| Crystal | Symmetry | Method | Theoretical band gap [eV] |
|---|---|---|---|
| BaSrMnS$_{3}$ | Pnma, no. 62 | r2SCAN+rVV10 | 2.13 |
| Li$_{2}$UTiS$_{4}$ | P2/m, no. 10 | HSE06 | 0.90 |
| SrEuBr4 | P2/m | HSE06 | 3.44 |
| ULa2Se5 | Pnma, No. 62 | HSE06 | 1.52 |